Computed values

formula & symmetry & theory & computed band gap E$_{g}$ [eV] \\
\hline
ferrous telluride (FeTe) & P6$_{3}$/mmc & r2SCAN+rVV10 & 0.0 \\